DFT results

According to r2SCAN, an O atom (bonded to 2 In, 1 Ga and 1 Zn; 3.40 Å from the defect) at an O vacancy (charge 0; the missing O was bonded to 2 In and 1 Ga; nearest metals Ga at 1.9 Å, In at 1.9 Å, In at 2.4 Å, Zn at 3.3 Å and Zn at 3.4 Å) in amorphous InGaZnO4 of low density (4.75 g/cm³) (remark: such values missed their lab check; a learned potential made the glass; the structure isn't a minimum in HSE06) has a quadrupole coupling C_Q of ¹⁷O of 1.16 MHz and a field-gradient asymmetry η of 0.48.

At the optB88-vdW//r2SCAN+rVV10 level, bis(cyclopentadienyl)cobalt adsorbed on a full inhibitor layer of acetic acid (bound by AcOH + OH* → C2H3O2* + H2O; 3.4 per nm²), less one molecule per cell, on amorphous SiO2 with 4.1×10¹⁴ OH/cm² (1.45 nm² cell) (remark: not checked against measurements; one patch of a glass that a learned potential made; the slab has a lower form) shows a molecular adsorption energy (negative if bound) of -0.84 eV.